Computed values

the transition state of the gas-phase protolysis WO2(OH)Cl + H2O → WO2(OH)2 + HCl, singlet path
functional: ωB97X-D3(BJ)
W-Cl distance (breaking bond): 2.78 Å
W-Cl Mayer bond order (breaking bond): 0.37
H-O distance (breaking bond): 1.27 Å
H-O Mayer bond order (breaking bond): 0.34
W-O distance (forming bond): 2.01 Å
W-O Mayer bond order (forming bond): 0.73